Computed values

## Fe₂O₇Sb₂ in C2/m, monoclinic, constrained to the Fe₂As₂O₇ lattice
PBEsol+DMFT results
highest long-lived on-site d-electron moment in the paramagnetic (PM) phase: 3.807 μB
maximum instantaneous local moment of a d shell: 3.835 μB

## AlMnRh₂ in Fm3̄m, cubic
PBEsol+DMFT results
highest long-lived on-site d-electron moment in the paramagnetic (PM) phase: 3.882 μB
maximum instantaneous local moment of a d shell: 4.002 μB